Simulation summary

[rMS-RPBEl] Co2PdSi2 [P4/mbm, #127]: density of electronic states g(E) within roughly 0.2 eV on either side of the Fermi level = 0.528 states/eV per atom
[HSE06] Pt4Cd3Al [I4/mmm, #139]: density of electronic states g(E) within roughly 0.2 eV on either side of the Fermi level = 0.199 states/eV per atom, Hill-averaged shear modulus G_H = 58.14 GPa, Young's modulus (Voigt–Reuss–Hill average) = 155.9 GPa, C11 = 214.5 GPa, C12 = 134.2 GPa, C13 = 137.1 GPa
[r²SCAN+rVV10] V2ZrS4Te2 [P-3m1], on the lattice of Hf2ZrS4Te2: density of electronic states g(E) within roughly 0.2 eV on either side of the Fermi level = 0.484 states/eV per atom, spin polarisation of the electronic states near the Fermi level = 78.18 %, maximum local spin moment = 1.634 μB
[optPBE-vdW] MnCoSb3 [Cmmm, #65], using the MnCoBi3 cell parameters: density of electronic states g(E) within roughly 0.2 eV on either side of the Fermi level = 0.688 states/eV per atom, spin polarisation of the electronic states near the Fermi level = -22.96 %, maximum local spin moment = 3.588 μB
[PBEsol] NaAg3VTe4 [P-43m, #215]: density of electronic states g(E) within roughly 0.2 eV on either side of the Fermi level = 0.391 states/eV per atom, spin polarisation of the electronic states near the Fermi level = 99.98 %, maximum local spin moment = 1.219 μB
[PBEsol] MoCr3Al2C2 [P3m1, #156]: density of electronic states g(E) within roughly 0.2 eV on either side of the Fermi level = 0.752 states/eV per atom, Hill-averaged shear modulus G_H = 140.0 GPa, Young's modulus (Voigt–Reuss–Hill average) = 341.6 GPa, C11 = 385.1 GPa, C12 = 95.37 GPa, C13 = 123.6 GPa
[LDA] YTiCl6 [Fm-3m, #225]: density of electronic states g(E) within roughly 0.2 eV on either side of the Fermi level = 0.674 states/eV per atom, spin polarisation of the electronic states near the Fermi level = 99.59 %, maximum local spin moment = 0.751 μB
[rMGGAC] Zr2Ir2GaAl [P-6m2, #187]: density of electronic states g(E) within roughly 0.2 eV on either side of the Fermi level = 0.602 states/eV per atom
[PBEsol] TaTi2 [Fd-3m, #227], using the TaV2 cell parameters: density of electronic states g(E) within roughly 0.2 eV on either side of the Fermi level = 1.663 states/eV per atom, maximum local spin moment = 0.000 μB
[r2SCAN] Zr4Pt2NiPd [Pm, #6]: density of electronic states g(E) within roughly 0.2 eV on either side of the Fermi level = 0.705 states/eV per atom
[PBEsol] VWNi8 [Pmmm, #47]: density of electronic states g(E) within roughly 0.2 eV on either side of the Fermi level = 1.425 states/eV per atom
[LDA] Ta5Rh [Cmmm, #65], uniaxial [100] strain of +3%, laterally clamped (remark: doubtful: the average over energy may be far from the value at the Fermi level itself, and can even change the other way): density of electronic states g(E) within roughly 0.2 eV on either side of the Fermi level = 0.754 states/eV per atom
[r²SCAN-L] Ta4Nb3W [P4/mmm, #123], uniaxially strained by -1.6% along [100]: density of electronic states g(E) within roughly 0.2 eV on either side of the Fermi level = 1.297 states/eV per atom
[r2SCAN] Mn2Au4Pd3 [C2/m, #12] (remark: not the ground state): density of electronic states g(E) within roughly 0.2 eV on either side of the Fermi level = 0.360 states/eV per atom, spin polarisation of the electronic states near the Fermi level = -20.31 %, maximum local spin moment = 4.348 μB
[MS0] Au2NiSn [R3m, #160], strained +5.4% in shear between [1-100] and [0001]: density of electronic states g(E) within roughly 0.2 eV on either side of the Fermi level = 0.554 states/eV per atom, Fermi velocity averaged over the Fermi surface = 6.196 10⁵ m/s
[r²SCAN+SOC] Ti2Ru7 [Fmmm, #69], uniaxially strained by +1% along [001]: density of electronic states g(E) within roughly 0.2 eV on either side of the Fermi level = 1.205 states/eV per atom
[PBEsol] MgHfYAg [P4mm, #99], using the MgHfZrAg cell parameters: density of electronic states g(E) within roughly 0.2 eV on either side of the Fermi level = 0.989 states/eV per atom, Fermi velocity averaged over the Fermi surface = 2.889 10⁵ m/s
[PBEsol] Mg2RuCu [P4/mmm, #123], ε_biax = +3% in the (110) plane, all other strains zero: density of electronic states g(E) within roughly 0.2 eV on either side of the Fermi level = 0.482 states/eV per atom, Fermi velocity averaged over the Fermi surface = 4.223 10⁵ m/s, E_strain = 18.57 meV atom⁻¹, mean in-plane normal stress in the tension-positive convention = 6.432 GPa
[r2SCAN] RuNiPt6 [I4/mmm, #139]: density of electronic states g(E) within roughly 0.2 eV on either side of the Fermi level = 1.472 states/eV per atom
[optB88-vdW] TiMnTe4 [C2/m, #12], 6 GPa: density of electronic states g(E) within roughly 0.2 eV on either side of the Fermi level = 0.513 states/eV per atom, spin polarisation of the electronic states near the Fermi level = 27.33 %, maximum local spin moment = 3.060 μB
[PBEsol] Ca2Ir4GaSi3 [P-4m2]: density of electronic states g(E) within roughly 0.2 eV on either side of the Fermi level = 0.389 states/eV per atom, Hill-averaged shear modulus G_H = 55.84 GPa, Young's modulus (Voigt–Reuss–Hill average) = 150.3 GPa, C11 = 229.5 GPa, C12 = 123.3 GPa, C13 = 131.1 GPa
[LDA] tantalum nitride [P6_3/mmc, #194]: density of electronic states g(E) within roughly 0.2 eV on either side of the Fermi level = 0.184 states/eV per atom
[rev-vdW-DF2] CrB-type yttrium monosilicide [Cmcm, #63]: density of electronic states g(E) within roughly 0.2 eV on either side of the Fermi level = 0.534 states/eV per atom, Fermi velocity averaged over the Fermi surface = 4.364 10⁵ m/s
[r2SCAN] Cd2SeTe [P4/nmm], -1.5% uniaxial strain along [100]: density of electronic states g(E) within roughly 0.2 eV on either side of the Fermi level = 0.200 states/eV per atom, E_strain = 1.400 meV atom⁻¹, uniaxial stress σ (positive in tension) = -0.990 GPa